DFT results

Calculations on W on B's site in zinc-blende BP [F-43m] (charge -1) with r2SCAN yield a distance from W to P (the 4 nearest P) of 2.22 Å and a stretching force constant between W and P (the 4 nearest P) of 20.3 eV/Å².
Calculations on the W$_{\mathrm{Al}}$ defect in zinc-blende aluminum phosphide [F$\bar{4}$3m, no. 216] (charge state +1, 2 unpaired electrons) with r2SCAN yield a distance from W to P (the 4 nearest P) of 2.37 Å and a stretching force constant between W and P (the 4 nearest P) of 10.5 eV/Å².